Computed values

LDA predicts that ZrLaB4 [P6/mmm, hexagonal] has a lowest optical phonon at the zone centre (negative if imaginary) of 145.8 cm⁻¹.